formula	space group	method	remark	magnetization M [μB per atom]
CsSc3Ta2W2O16	P2/c	DFT-HSE06	-	0.00
CsErS2	P6_3/mmc, #194	r2SCAN+rVV10	4f moments left out	0.00
Ta2WPd	P4/nmm, #129	DFT-r2SCAN	-	0.00
FeMoN2	P63mc	DFT-r2SCAN	-	0.00
CuNbO3	C2/m, #12	DFT-r2SCAN	-	0.00
Y4Ni3Si	Pmm2, #25	DFT-r2SCAN	-	0.00
Cs2AuF	Pnma	r2SCAN+rVV10	-	0.00
Be2In2O5	P-1	DFT-r2SCAN	-	0.00
Co2Ga2GeSb	R3m, #160	DFT-r2SCAN	-	0.00
Mg4Pd3Sb4	P-43m	DFT-r2SCAN	-	0.00
MgNb2O6	P-31m	DFT-r2SCAN	-	0.00
Mn3Ge2O10	C2/m, #12	DFT-r2SCAN	the magnetic order is undecided	0.20